Crystal & Symmetry & System & lab value & Theory & Remark & Result \\
\hline
InGaS2 & No. 160 & two-dimensional crystal, 1 monolayer & - & DFT-LDA & doubtful & ionization potential 6.41 eV \\
zinc telluride(11-20) surface & No. 181 & film thickness 7.8 Å & bulk ZnTe (F-43m): band gap 2.26 eV (bulk) & HSE06 hybrid DFT & - & theoretical band gap 1.34 eV \\
niobium nitride & No. 109 & - & NbN (phase not stated): band gap 0 eV (a metal, no gap) & rev-vdW-DF2 & - & theoretical widest gap near the Fermi level 0.309 eV; theoretical gap between filled and empty levels 0.309 eV \\
germanium disulfide & - & two-dimensional crystal & - & DFT-LDA & - & ionization potential 5.70 eV \\
Sn4SeS7 & No. 160 & - & - & DFT (PBEsol) & - & energy of mixing from SnS2 and SnSe2 in the Fd-3m structure 1.974 meV/atom \\
Ag5PS4Cl2 & Amm2 & Sb substituting for S (4-fold site), 1 in 12 & - & DFT (PBE) & doubtful: it includes the strain energy of another functional's geometry & substitution energy 1.69 eV \\
Zr2N2O(001) surface & No. 62 & film thickness 16.8 Å & - & DFT (PBEsol) & - & mean distance to the nearest neighbour 2.126 Å; distance between the film's outermost nuclei 15.97 Å; shortest distance between two atoms 1.981 Å \\
iron diarsenide & No. 58 & iridium substitutional on iron, site fraction 1/8 & - & DFT (PBEsol) & - & net spin moment of the cell 0.968 μB; largest spin moment on one atom 0.431 μB \\
Ga3AlP2As2 & Cm & (010) surface, 3.9 Å film & - & DFT (PBEsol) & - & mean distance to the nearest neighbour 2.324 Å; distance between the film's outermost nuclei 2.676 Å; shortest distance between two atoms 2.284 Å \\
WSSe & P-6m2 & Sb substituting for W (next to 6 Se), 1 in 12 & - & PET-OMat-S+D3(BJ) (machine-learned potential) & - & substitution energy 4.45 eV \\
FeMn(110) surface & No. 221 & film thickness 5.9 Å & - & r2SCAN meta-GGA & - & net magnetic moment 3.28 μB per atom \\
ZnSnBr6 & R3 & - & - & DFT-LDA & - & mean electron effective mass 0.48 electron masses \\
NiAs-type vanadium phosphide(10-10) surface & No. 194 & film thickness 8.1 Å & - & MS2 & doubtful & net magnetic moment 0.30 μB per atom \\
In2AsSb & No. 115 & - & - & DFT (PBE) & - & volume 33.0 Å³ per atom \\
HfTiSi4(010) surface & No. 38 & film thickness 3.6 Å & - & DFT (PBE) & - & work function 4.52 eV \\
rock-salt SrTe & Fm-3m & - & - & DFT (PBE) & - & shear modulus (Hill average) 22.70 GPa; Young's modulus (Hill average) 56.02 GPa; elastic constant C11 81.56 GPa; elastic constant C12 11.80 GPa; elastic constant C44 16.92 GPa; Poisson's ratio (Hill average) 0.234 \\
SnPtSe3S & - & two-dimensional crystal & - & DFT (PBEsol) & - & formation energy -0.39 eV per atom \\
Ga3PAsSb(11-20) surface & No. 156 & film thickness 8.1 Å & - & r2SCAN meta-GGA & - & ionization potential 5.08 eV \\
YLuO3 & No. 156 & zirconium substitutional on lutetium (site 1 of 3), 11.1% Zr-doped & - & DFT (PBE) & - & net spin moment of the cell 1 μB; largest spin moment on one atom 0.466 μB \\
Mg4GaBi & No. 166 & lead substitutional on bismuth, 25% Pb-doped & - & DFT (PBEsol) & - & density of states within about 0.4 eV of the Fermi level 0.193 states/eV per atom \\
Ga3Al2NP4(11-20) surface & No. 160 & film thickness 3.7 Å & - & DFT (PBE) & doubtful: it includes the strain energy of another functional's geometry & surface energy 0.45 J/m² \\
CrMn2O6 & No. 64 & two-dimensional crystal, 2 ML & - & PBE+D3(BJ) & - & mean distance to the nearest neighbour 1.913 Å; height between the outermost atoms 6.563 Å; mean spacing of the layers 4.651 Å \\
Ta2NbC3(001) surface & No. 71 & film thickness 9.5 Å & - & DFT (PBE) & - & surface energy 3.27 J/m² \\
zirconium ditelluride & No. 164 & two-dimensional crystal, 3 ML & - & DFT (PBE) & - & density of states within about 0.2 eV of the Fermi level 0.318 states/eV per atom \\